Simulation summary

When a metal with a share of the trapped electrons at interstitial H (charge -1; with two electrons trapped on metals) in amorphous indium gallium oxide with an atomic In:Ga ratio of 1:2 is calculated with LAK on r2SCAN geometries (remark: such values missed their lab check, which had only other elements; a learned potential made the glass; some sites may ionize in a larger cell; some sites aren't minima in HSE06; most sites include a lasting rearrangement of the glass; most sites are probably less stable than at charge +1), the average magnitude of C_Q = e²qQ/h for ¹¹⁵In over the 10 sites with In–O coordination number 5 is 259 MHz.
When a metal with a share of the trapped electrons at interstitial H (charge -1; with two electrons trapped on metals) in amorphous In-Ga-Zn oxide (In:Ga:Zn = 2:1:1) is calculated with HSE06 on r2SCAN geometries (remark: such values missed their lab check, which had only other elements; a learned potential made the glass; most sites may ionize in a larger cell; some sites aren't minima in HSE06; most sites include a lasting rearrangement of the glass; most sites are probably less stable than at charge +1), the ¹¹⁵In NMR quadrupolar coupling magnitude abs(C_Q), averaged over 45 In sites is 285 MHz, the smallest ¹¹⁵In NMR quadrupolar coupling magnitude C_Q among 45 sites where the atom in question is indium is 125 MHz, the maximum magnitude of the ¹¹⁵In quadrupolar coupling constant C_Q over 45 In sites is 541 MHz, the ¹¹⁵In NQCC (C_Q) magnitude scatter (1σ, N = 45 In sites) is 95 MHz, the average magnitude of C_Q = e²qQ/h for ¹¹⁵In over the 10 sites with In–O coordination number 3 is 351 MHz and the average magnitude of C_Q = e²qQ/h for ¹¹⁵In over the 24 sites with In–O coordination number 4 is 272 MHz.
When the metal atom (of those within 4 Å) whose 1s level changes most at an O vacancy (charge +2) in amorphous indium gallium oxide with an atomic In:Ga ratio of 2:1 is calculated with HSE06 on r2SCAN geometries (remark: such values missed their lab check, which had only other elements; a learned potential made the glass; some sites include a lasting rearrangement of the glass), the ¹¹⁵In NMR quadrupolar coupling magnitude abs(C_Q), averaged over 21 In sites is 283 MHz, the smallest ¹¹⁵In NMR quadrupolar coupling magnitude C_Q among 21 sites where the atom in question is indium is 77 MHz, the maximum magnitude of the ¹¹⁵In quadrupolar coupling constant C_Q over 21 In sites is 501 MHz, the ¹¹⁵In NQCC (C_Q) magnitude scatter (1σ, N = 21 In sites) is 93 MHz, the average magnitude of C_Q = e²qQ/h for ¹¹⁵In over the 4 sites with In–O coordination number 4 is 356 MHz and the average magnitude of C_Q = e²qQ/h for ¹¹⁵In over the 12 sites with In–O coordination number 5 is 293 MHz.
When the nearest metal to an H on metal at an O vacancy holding one H (charge +1) in amorphous indium zinc oxide with an atomic In:Zn ratio of 5:1 is calculated with DFT-r2SCAN (remark: such values missed their lab check, which had only other elements; a learned potential made the glass; some sites include a lasting rearrangement of the glass), the ¹¹⁵In NMR quadrupolar coupling magnitude abs(C_Q), averaged over 14 In sites is 208 MHz, the smallest ¹¹⁵In NMR quadrupolar coupling magnitude C_Q among 14 sites where the atom in question is indium is 137 MHz, the maximum magnitude of the ¹¹⁵In quadrupolar coupling constant C_Q over 14 In sites is 367 MHz, the ¹¹⁵In NQCC (C_Q) magnitude scatter (1σ, N = 14 In sites) is 76 MHz, the site-averaged ¹¹⁵In quadrupolar coupling magnitude abs(C_Q) over 7 sites bonded to 4 O and 1 H is 223 MHz and the site-averaged ¹¹⁵In quadrupolar coupling magnitude abs(C_Q) over 6 sites bonded to 5 O and 1 H is 163 MHz.
We ran HSE06 on r2SCAN geometries on a metal with a share of the trapped electrons at interstitial H (charge -1; with two electrons trapped on metals) in amorphous indium zinc oxide with an atomic In:Zn ratio of 1:2 (remark: such values missed their lab check, which had only other elements; a learned potential made the glass; most sites may ionize in a larger cell; most sites include a lasting rearrangement of the glass; most sites are probably less stable than at charge +1) and found that its average magnitude of C_Q = e²qQ/h for ¹¹⁵In over the 4 sites with In–O coordination number 5 is 152 MHz.
When the metal atom (of those within 4 Å) whose 1s level changes most at interstitial H (charge +1) in a-InGaZnO (In:Ga:Zn = 4:2:3) is calculated with HSE06 on r2SCAN geometries (remark: such values missed their lab check, which had only other elements; a learned potential made the glass; some sites aren't minima in HSE06; some sites include a lasting rearrangement of the glass), the ¹¹⁵In NMR quadrupolar coupling magnitude abs(C_Q), averaged over 10 In sites is 207 MHz, the smallest ¹¹⁵In NMR quadrupolar coupling magnitude C_Q among 10 sites where the atom in question is indium is 42 MHz, the maximum magnitude of the ¹¹⁵In quadrupolar coupling constant C_Q over 10 In sites is 366 MHz, the ¹¹⁵In NQCC (C_Q) magnitude scatter (1σ, N = 10 In sites) is 89 MHz and the average magnitude of C_Q = e²qQ/h for ¹¹⁵In over the 6 sites with In–O coordination number 5 is 211 MHz.
We ran DFT-r2SCAN on a metal with a share of the trapped electrons at an O vacancy (charge 0) in amorphous InGaZnO4 quenched at 3 K/ps (remark: such values missed their lab check, which had only other elements; a learned potential made the glass; some sites may ionize in a larger cell; some sites include a lasting rearrangement of the glass) and found that its average magnitude of C_Q = e²qQ/h for ¹¹⁵In over the 9 sites with In–O coordination number 5 is 214 MHz.
We ran HSE06 on r2SCAN geometries on the nearest metal to an H on metal at an O vacancy holding two H (charge 0) in amorphous In-Zn oxide (In:Zn = 1:1) (remark: such values missed their lab check, which had only other elements; a learned potential made the glass; some sites aren't minima in HSE06; some sites include a lasting rearrangement of the glass) and found that its ¹¹⁵In NMR quadrupolar coupling magnitude abs(C_Q), averaged over 8 In sites is 261 MHz, its smallest ¹¹⁵In NMR quadrupolar coupling magnitude C_Q among 8 sites where the atom in question is indium is 108 MHz, its maximum magnitude of the ¹¹⁵In quadrupolar coupling constant C_Q over 8 In sites is 413 MHz and its ¹¹⁵In NQCC (C_Q) magnitude scatter (1σ, N = 8 In sites) is 94 MHz.
When the metal atom (of those within 4 Å) whose 1s level changes most at interstitial H (charge +1) in a-InGaZnO (In:Ga:Zn = 5:1:3) is calculated with DFT-r2SCAN (remark: such values missed their lab check, which had only other elements; a learned potential made the glass; some sites aren't minima in HSE06; some sites include a lasting rearrangement of the glass), the ¹¹⁵In NMR quadrupolar coupling magnitude abs(C_Q), averaged over 14 In sites is 222 MHz, the smallest ¹¹⁵In NMR quadrupolar coupling magnitude C_Q among 14 sites where the atom in question is indium is 78 MHz, the maximum magnitude of the ¹¹⁵In quadrupolar coupling constant C_Q over 14 In sites is 360 MHz, the ¹¹⁵In NQCC (C_Q) magnitude scatter (1σ, N = 14 In sites) is 78 MHz, the average magnitude of C_Q = e²qQ/h for ¹¹⁵In over the 9 sites with In–O coordination number 5 is 263 MHz and the average magnitude of C_Q = e²qQ/h for ¹¹⁵In over the 5 sites with In–O coordination number 6 is 150 MHz.